Simulation summary

Within TASK, a Si dangling bond (backed by three C) with added S near the interface of SiO2 on the polar faces of 4H-SiC (0.8 Å into the 4H-SiC from interface 1, the Si face, (0001), of 4H-SiC against SiO2) (remark: one site in one model; a lower structure may be missing; the passivant also bonds to other atoms; its rebonding leaves an atom further out short of a bond; the same calculation in HSE06 missed its lab check) is found to have a transition level above valence band of 4H-SiC (0/-1) of 0.90 eV.